Simulation summary

We ran DFT-r2SCAN on Tl2NiPd3Se6 (#164) and found that its average Bader volume per Tl atom is 27.8 Å³, its average Bader volume per Ni atom is 10.5 Å³, its average Bader volume per Pd atom is 17.6 Å³ and its average Bader volume per Se atom is 25.8 Å³.
We ran DFT-r2SCAN on CeCuOS (P4/nmm) and found that its average Bader volume per Ce atom is 18.2 Å³, its average Bader volume per Cu atom is 12.6 Å³, its average Bader volume per O atom is 12.4 Å³ and its average Bader volume per S atom is 22.5 Å³.
We ran DFT-r2SCAN on La4ZnGa2 (#166) and found that its average Bader volume per La atom is 28.0 Å³, its average Bader volume per Zn atom is 24.9 Å³ and its average Bader volume per Ga atom is 34.5 Å³.
We ran DFT-r2SCAN on Sr2Au4Ga3Bi (#115) and found that its average Bader volume per Sr atom is 19.5 Å³, its average Bader volume per Au atom is 27.7 Å³, its average Bader volume per Ga atom is 17.7 Å³ and its average Bader volume per Bi atom is 28.0 Å³.
When LiLa2IrO6 (P21/c) is calculated with DFT-r2SCAN, the average Bader volume per Li atom is 2.9 Å³, the average Bader volume per La atom is 17.6 Å³, the average Bader volume per Ir atom is 10.9 Å³ and the average Bader volume per O atom is 12.4 Å³.
When Sc2Pt3In2 (#12) is calculated with DFT-r2SCAN, the average Bader volume per Sc atom is 11.2 Å³, the average Bader volume per Pt atom is 26.8 Å³ and the average Bader volume per In atom is 17.7 Å³.
We ran r²SCAN+rVV10 on C6H3N3O2S (#14) and found that its average Bader volume per C atom is 9.5 Å³, its average Bader volume per H atom is 5.6 Å³, its average Bader volume per O atom is 15.8 Å³, its average Bader volume per N atom is 12.6 Å³ and its average Bader volume per S atom is 18.3 Å³.
When K3Ca2TaO6 (#12) is calculated with DFT-r2SCAN, the average Bader volume per K atom is 18.0 Å³, the average Bader volume per Ca atom is 11.8 Å³, the average Bader volume per Ta atom is 9.3 Å³ and the average Bader volume per O atom is 15.4 Å³.